Cr1 La2 O6 (space group P-1, #2) was studied in r2SCAN meta-GGA, where its magnetic moment equals 0.00 μ_B/atom.

Within r2SCAN+U, CuFe2O4 (space group P4122) is found to have a magnetic moment of 0.14 μ_B/atom. As measured, CuFe2O4 (spinel, Fd-3m) has a saturation moment per atom of 0.186 μB (from saturation magnetisation).

N3 W1 Y1 (space group Cmme, #67) was studied in r2SCAN meta-GGA, where its calculated energy band gap equals 1.94 eV.

B19 WIr (space group Pmma) was studied in a learned potential, Reuss's bound at 300 K, on a structure that the potential relaxed and DFT didn't, where its Reuss bulk modulus at room temperature from a machine-learning interatomic potential equals 346.1 GPa.

Cr1 Ga2 Ni2 (space group C2/m, #12) was studied in r2SCAN meta-GGA, where its site magnetic moment (max.) equals 2.56 Bohr magnetons, its magnetization equals 0.01 T and its spin polarization ratio at the Fermi energy (absolute value) equals 1 %.

Within r2SCAN meta-GGA, tungsten dioxide (space group P63/mmc, #194) (no spin) is found to have an E_f of -2.06 eV atom⁻¹. When WO2 (monoclinic, P21/c) is measured, the formation enthalpy is -589.5 kJ/mol (298 K).

The (107) facet of Fe6 Mn2 Zr1 (space group I41/amd, #141) was studied in r2SCAN meta-GGA, where its surface energy per unit area equals 2.05 J m⁻².

Within r2SCAN+rVV10, Ni4 P1 Se4 Y1 (space group P3, #143) (remark: the magnetic order is undecided) is found to have a magnetic moment of 0.11 μ_B/atom.

AlNbO4 (space group P2/c) was studied in r2SCAN meta-GGA, where its theoretical density equals 5.03 g/cc and its cohesive energy equals 6.55 eV atom⁻¹.

Within r2SCAN+rVV10, GeS2 (space group Pnma) is found to have an E_f of -0.37 eV atom⁻¹. In experiments on GeS2 (phase not stated), the formation enthalpy is -125.4 kJ/mol (298 K).

Within r2SCAN meta-GGA, B1 Ba1 O4 Y1 (space group Amm2, #38) is found to have a cell volume per atom of 14.6 A^3/atom.

Within r2SCAN meta-GGA, Mn2 V5 Zn3 (space group Pmma, #51) is found to have an E_f of -0.11 eV atom⁻¹.

Within r2SCAN+U, Mo1 O3 Sc1 (space group R3c, #161) is found to have an E_f of -2.91 eV atom⁻¹.

In1 Sb1 Te2 (space group R-3m, #166) was studied in r2SCAN+rVV10, where its E_f equals -0.20 eV atom⁻¹.

Within r2SCAN+U, Cr1 Mn2 O6 W1 (space group P1, #1) is found to have a cell volume per atom of 11.2 A^3/atom.

Ge2 In2 S3 (space group P3m1, #156) was studied in r2SCAN+rVV10, where its magnetic moment equals 0.00 μ_B/atom.